DFT results

When K2GaB5O10·4H2O [C2221] is calculated with DFT-r2SCAN, the ΔE_f is -1.9 eV atom⁻¹. We ran r²SCAN+rVV10 on KAu2SbS4 [I222] and found that its ΔE_f is -0.4 eV atom⁻¹. We ran DFT-r2SCAN on Sc4InSiN2 [P-6m2] and found that its ΔE_f is -1.3 eV atom⁻¹. When Y6Cu2S [P21/c] is calculated with DFT-r2SCAN, the ΔE_f is -0.6 eV atom⁻¹. We ran DFT-r2SCAN on Ba2AuIn12 [P4/nbm] and found that its ΔE_f is -0.4 eV atom⁻¹. When Hg6TiAs4Cl7 [Pa-3] is calculated with r²SCAN+rVV10, the ΔE_f is -0.8 eV atom⁻¹. We ran r²SCAN+rVV10 on SbTe2 [Cmce] and found that its ΔE_f is 0.0 eV atom⁻¹. We ran DFT-r2SCAN on Ca3Au3In [C2/m] and found that its ΔE_f is -0.8 eV atom⁻¹. When Th3PuN6 [P-1] is calculated with DFT-r2SCAN, the ΔE_f is -1.6 eV atom⁻¹. We ran DFT-r2SCAN on VPd3 [Pmmn] and found that its ΔE_f is -0.3 eV atom⁻¹. When Ti2NbZnC [P4/mmm] is calculated with DFT-r2SCAN, the ΔE_f is -0.4 eV atom⁻¹. When Rb3KCl4 [Pm-3m] is calculated with r²SCAN+rVV10, the ΔE_f is -2.3 eV atom⁻¹. When Ba2Ga3Si [P-6m2] is calculated with DFT-r2SCAN, the ΔE_f is -0.6 eV atom⁻¹. We ran r²SCAN+U on Na2CuVF7 [Pnma] and found that its ΔE_f is -2.8 eV atom⁻¹. When Cr3Si-type Ta3Pt is calculated with DFT-r2SCAN, the ΔE_f is -0.5 eV atom⁻¹. When MgHfPt4Si2 [Amm2] is calculated with DFT-r2SCAN, the ΔE_f is -1.0 eV atom⁻¹.